{"formula": "amorphous Si3N4 with surface densities of 4.3 NH2 and 4.3 NH per nm²", "case": "reaction RuCpEt(CO)2 → Ru(C5H5)Et(CO)* + CO (RuCpEt(CO)2 = dicarbonyl(cyclopentadienyl)(ethyl)ruthenium) at a full inhibitor layer of acetic acid (bound by AcOH + NH2* → C2H3O2* + NH3; 4.3 per nm²), less one molecule per cell,, in-plane cell area 1.16 nm², pressure of the gas 10 Pa", "xc": "transition-state theory on HSE06-D3(BJ)//r²SCAN+rVV10", "remark": "not checked against measurements; an unconfirmed saddle; its edge-sharing tetrahedra may be unusually reactive; one patch of a glass that a learned potential made; the separated products may be too high; the slab has a lower form; with estimated vibrations", "lg(r_net / s⁻¹) per site, competing pathways excluded, T = 150 °C": -20.1, "lg(r_net / s⁻¹) per site, competing pathways excluded, T = 250 °C": -16.4, "lg(r_net / s⁻¹) per site, competing pathways excluded, T = 350 °C": -13.8}
{"formula": "OH-terminated amorphous SiO2 (4.1 OH nm⁻²)", "case": "reaction O-H* + Mo(PhEt)2 → O-Mo(PhEt)(PhEt·H)* (Mo(PhEt)2 = bis(ethylbenzene)molybdenum) at a full inhibitor layer of (dimethylamino)trimethylsilane (bound by SiMe3(NMe2) + H* → SiC3H9* + C2H7N; 2.8 per nm²), less one molecule per cell,, in-plane cell area 1.45 nm², pressure of the gas 10 Pa", "xc": "transition-state theory on optB88-vdW//r²SCAN+rVV10", "remark": "not checked against measurements; a spectator ligand has slipped on or left its metal; from a constrained structure, not a true saddle; one patch of a glass that a learned potential made; the slab has a lower form; with estimated vibrations", "lg(r_net / s⁻¹) per site, competing pathways excluded, T = 150 °C": -18.0, "lg(r_net / s⁻¹) per site, competing pathways excluded, T = 250 °C": -14.9, "lg(r_net / s⁻¹) per site, competing pathways excluded, T = 350 °C": -13.6}